Simulation summary

1. VZnF<sub>6</sub> (R-3m, no. 166): r²SCAN-L largest spin moment on one atom 0.930 μB
2. MnRb<sub>2</sub>CsO<sub>4</sub> (I-4, no. 82): PBEsol+SOC largest spin moment on one atom 1.569 μB, largest orbital moment on one atom, in size 0.034 μB
3. MoRb2Cl4Br2 (I4/mmm): r2SCAN largest spin moment on one atom 1.503 μB
4. VF<sub>4</sub> (P2<sub>1</sub>/c, no. 14): vdW-DF2 largest spin moment on one atom 0.965 μB
5. CoSi<sub>2</sub>N<sub>2</sub>S<sub>2</sub> (C2/m, no. 12), under an applied pressure of 2 GPa: HSE06 largest spin moment on one atom 1.036 μB
6. magnetite (Fe<sub>3</sub>O<sub>4</sub>), under an applied pressure of 20 GPa: r2SCAN (remark: doubtful: the run may have ended in a false, metastable or unconverged electronic or spin state) largest spin moment on one atom 3.928 μB; vs expt.: Fe3O4 (Fd-3m) at ambient pressure: ordered moment 4 μB (powder, for Fe, 298 K, A (tetrahedral) site, room temperature uncertain)
7. Cu2NiSiO4 (P2/m), +0.8% uniaxial strain along [001]: HLE17 largest spin moment on one atom 1.548 μB
8. Mn2CoAl (F-43m), +1% uniaxial strain along [001], other dimensions held: PBEsol (remark: doubtful) largest spin moment on one atom 2.440 μB, energy relative to the unstrained cell 0.968 meV/atom, uniaxial stress, positive in tension 2.722 GPa
9. NiBa<sub>3</sub>O<sub>4</sub> (R-3c, no. 167): SOGGA largest spin moment on one atom 1.244 μB
10. CuSiO3 (Pmma): PBEsol+SOC (remark: not the ground state) largest spin moment on one atom 0.634 μB, largest orbital moment on one atom, in size 0.035 μB
11. ordered NbMoSe<sub>2.5</sub>Te<sub>1.5</sub> (P3m1, no. 156): N12-SX largest spin moment on one atom 0.323 μB
12. 2H-VSe<sub>2</sub>: SCAN largest spin moment on one atom 1.148 μB